First-principles data

compound  space group  functional  volume [Å³ per atom]
NiV₂S₄  Fd-3m, cubic  r2SCAN meta-GGA  16.7
Ag₂Au₃  C2/m, monoclinic  r2SCAN meta-GGA  17.4
Fe₅Sb₄  Imm2, orthorhombic  r2SCAN meta-GGA  17.4
Ba₃Au₅  Cmcm, orthorhombic  r2SCAN meta-GGA  30.0